| Formula | Symmetry | System | Theory | Remark | Result |
|---|---|---|---|---|---|
| SrMg5Bi4 | #164 | K substituting for Sr, substitution level 1/4 | r²SCAN | - | unit-cell parameter a 4.745 Å; c 15.45 Å; mean distance between the dopant and its 6 nearest neighbours 3.475 Å; ΔV_atom/V_atom 0.438 % |
| RbAg3Se2 | #164 | As substituting for Se, substitution level 1/12 | LDA | doubtful: it includes the strain energy of another functional's geometry | substitution energy 1.86 eV |
| Zn2In3 | #127 | - | PET-OMat-S (machine-learned potential) | - | ΔEf 0.07 eV per atom |
| CoPd2(001) | #139 | d_slab = 11.1 Å | PBEsol+DMFT | - | largest long-lived d-shell local moment in the paramagnetic state 1.888 μB; highest instantaneous on-site magnetic moment of the d electrons 1.997 μB |
| Nb2PtNi | #123 | Zn substituting for Ni, substitution level 1/8 | HSE | - | substitution energy 0.07 eV |
| MgHfZn2 | #225 | Au substituting for Zn, substitution level 1/16 | r²SCAN | - | unit-cell parameter a 6.506 Å; mean distance between the dopant and its 8 nearest neighbours 2.830 Å; ΔV_atom/V_atom 0.475 % |
| Mg2Pb4S5Se | Pmm2 | - | HSE | - | unit-cell parameter a 3.995 Å; length of lattice vector b 5.869 Å; c 12.39 Å |
| ordered SrNi2Ge0.5Si0.5 | #164 | - | HISS | - | DOS near EF (about ±0.2 eV) 0.428 states/eV per atom |